Formula  Symmetry  Case  Method  E$_{form}$ [eV]
monoclinic Zn$_{3}$HfZr$_{5}$N$_{9}$  Cm  neutral zinc vacancy (V$_\text{Zn}$), at the Zn-rich extreme  r²SCAN  0.1
CaY7Ag2GeSi6As3  R3m  neutral Y vacancy, Y-rich  r²SCAN  4.7
CeZr5N8  Pmn21  neutral N vacancy, N-rich  r²SCAN  2.2
orthorhombic Al$_{18}$AsN$_{17}$  Pmc2$_{1}$  neutral nitrogen vacancy (V$_\text{N}$), at the N-rich extreme  r²SCAN  5.2
cubic ScTiN$_{2}$  Fd-3m  neutral nitrogen vacancy (V$_\text{N}$), at the N-rich extreme  r²SCAN  3.9
cubic Th$_{7}$ZrN$_{8}$H$_{8}$  F-43m  neutral nitrogen vacancy (V$_\text{N}$), at the N-rich extreme  r²SCAN  3.5
rhombohedral YSc$_{3}$Se$_{6}$  R3  neutral selenium vacancy (V$_\text{Se}$), at the Se-rich extreme  r²SCAN+rVV10  4.5
Er4RuOs  C2/c  neutral Os vacancy, Os-rich  r²SCAN  1.4
monoclinic Cd$_{2}$Zn$_{2}$PSeSBr  P2$_{1}$  neutral cadmium vacancy (V$_\text{Cd}$), at the Cd-rich extreme  r²SCAN  1.3
rhombohedral CsAsS  R-3  neutral arsenic vacancy (V$_\text{As}$), at the As-rich extreme  r²SCAN+rVV10  1.4
orthorhombic Ag$_{2}$BiCuAl$_{4}$O$_{12}$  Pmmm  neutral oxygen vacancy (V$_\text{O}$), at the O-rich extreme  r²SCAN  2.1
cubic V$_{2}$SiO$_{4}$  Fd-3m  neutral vanadium vacancy (Vac$_\text{V}$), at the V-rich extreme  r²SCAN+U  1.4